Ba₂PtAg [#11] | DFT (r2SCAN) | perceptual lightness L* 69 | a* value 5 | CIELAB b* 3 | C* value in CIELAB color space 6